Task: estimate the r2SCAN meta-GGA result for ThIn in Pbcm.
Answer: plasma energy 1.82 eV, root-mean-square Fermi velocity 2.15 ×10⁵ m/s, λ × ρ_0 34.7 ×10⁻¹⁶ Ω m², lowest free-carrier plasma energy 1.20 eV, ω_p,max 2.36 eV and ρλ product along the best axis 21.9 ×10⁻¹⁶ Ω m²

Task: estimate the r2SCAN meta-GGA result for La2Cu4GaSn3 in P-4m2.
Answer: plasma energy 4.70 eV, root-mean-square Fermi velocity 6.82 ×10⁵ m/s, λ × ρ_0 15.9 ×10⁻¹⁶ Ω m², lowest free-carrier plasma energy 3.79 eV, ω_p,max 5.10 eV and ρλ product along the best axis 13.7 ×10⁻¹⁶ Ω m²

Task: estimate the r2SCAN meta-GGA result for Ag2As4LaY in P4mm, tetragonal.
Answer: plasma energy 4.96 eV, root-mean-square Fermi velocity 10.4 ×10⁵ m/s, λ × ρ_0 23.2 ×10⁻¹⁶ Ω m², lowest free-carrier plasma energy 0.84 eV, ω_p,max 6.05 eV and ρλ product along the best axis 15.7 ×10⁻¹⁶ Ω m²

Q: What does r2SCAN meta-GGA give for Ge3HfPd3Sc2 in Amm2, orthorhombic?
A: The plasma energy is 3.02 eV, the root-mean-square Fermi velocity is 3.24 ×10⁵ m/s, the λ × ρ_0 is 19.5 ×10⁻¹⁶ Ω m², the lowest free-carrier plasma energy is 2.16 eV, the ω_p,max is 4.04 eV and the ρλ product along the best axis is 12.1 ×10⁻¹⁶ Ω m².

Task: estimate the r2SCAN meta-GGA result for AlN8Ti7 in Fm-3m, cubic.
Answer: plasma energy 5.58 eV, root-mean-square Fermi velocity 5.21 ×10⁵ m/s and λ × ρ_0 8.83 ×10⁻¹⁶ Ω m²

Task: estimate the r2SCAN meta-GGA result for Cu5O12P2 in P21/c, monoclinic.
Answer: plasma energy 0.64 eV, root-mean-square Fermi velocity 1.37 ×10⁵ m/s, λ × ρ_0 180 ×10⁻¹⁶ Ω m², lowest free-carrier plasma energy 0.25 eV, ω_p,max 1.01 eV and ρλ product along the best axis 78.2 ×10⁻¹⁶ Ω m²

Q: What does r2SCAN meta-GGA give for Ga2La in P6/mmm, hexagonal?
A: The plasma energy is 3.89 eV, the root-mean-square Fermi velocity is 5.52 ×10⁵ m/s, the λ × ρ_0 is 18.6 ×10⁻¹⁶ Ω m², the lowest free-carrier plasma energy is 3.30 eV, the ω_p,max is 4.15 eV and the ρλ product along the best axis is 16.6 ×10⁻¹⁶ Ω m².

Q: What does r2SCAN meta-GGA give for InZnZr6 in Pm-3, cubic?
A: The plasma energy is 2.78 eV, the root-mean-square Fermi velocity is 4.07 ×10⁵ m/s and the λ × ρ_0 is 28.7 ×10⁻¹⁶ Ω m².